Simulation summary

monoclinic ZrO₂, complex of aluminum on the zirconium site and silicon on the zirconium site, q = -1; r²SCAN; net atomic charge from Bader analysis for one Zr atom 4.0 Å from the center of the defect 2.65 e; net atomic charge from Bader analysis for one O atom 4.5 Å from the center of the defect -1.29 e; net atomic charge from Bader analysis for one Zr atom 5.4 Å from the center of the defect 2.65 e